According to PET-OMAD-S (machine-learned potential), Zn2MgCu3Ir6 (Cmm2) has a modulus of rigidity (Hill average) of 110.1 GPa, a Young's modulus E in the Hill approximation of 275.1 GPa, an ω_max(Γ) of the simulation cell of 314.9 1/cm, a mixing enthalpy with respect to P4mm Ir2CuZn and P4mm Ir2CuMg of -8.396 meV/atom, a Poisson's ratio (Voigt–Reuss–Hill average) of 0.249 and a longitudinal wave speed c_L in a polycrystal of 4.648 km/s. According to PET-OMAD-S+D3(BJ) (machine-learned potential), Al4Se3S (Cm) has a modulus of rigidity (Hill average) of 21.15 GPa, a Young's modulus E in the Hill approximation of 53.30 GPa and a Poisson's ratio (Voigt–Reuss–Hill average) of 0.260.